Calculated properties

PET-OMAD-S (machine-learned potential) gives MgPbSn2Te4 [#74] (ordered, space group Imma, 46% unlike pairs) a volume of 30.5 Å³/atom.
r2SCAN+SOC predicts that In4Ga3N6Sb [#160] has a theoretical band gap of 0.00 eV.